Calculated properties

ZrCl$_{3}$ (zirconium(III) chloride) (P6$_{3}$/mcm)
functional: DFT (LDA)
N(E) within ~0.4 eV of E$_{F}$: 0.286 states/eV per atom

K$_{3}$SbSe$_{4}$ (potassium tetraselenoantimonate) (R3c), Sb-site As ($\mathrm{As_{Sb}}$), on 1 of 4 sublattice sites
functional: HSE06@PBE
remark: doubtful
calculated maximum gap around the Fermi energy: 2.229 eV

Ag$_{12}$Sn$_{3}$Sb (Pmm2)
functional: SevenNet-l3i5 (machine-learned potential)
formation energy per atom: -0.01 eV atom⁻¹

HfZrAl$_{6}$ (I4mm), (100) surface plane, slab thickness = 6.0 Å
functional: DFT-PBEsol
work function Φ: 4.37 eV